Simulation summary

r2SCAN+rVV10 gives Ba3Pb2Cl10 (barium lead chloride) (R-3m, No. 166) an E_f of -2.38 eV/atom. r²SCAN gives the Y-Co-Al-Sn compound Y3CoAl3Sn2 (P-62m, No. 189) an E_f of -0.64 eV/atom. r²SCAN predicts that LaCoCuP2 (lanthanum cobalt copper phosphide) (I-4m2, No. 119) has an E_f of -0.86 eV/atom. r²SCAN predicts that ferroelectric rubidium dihydrogen orthophosphate (Fdd2, No. 43) has an E_f of -1.96 eV/atom. In the lab, RbH2PO4 (I-42d) shows a formation enthalpy of -1569.7 kJ/mol (298 K).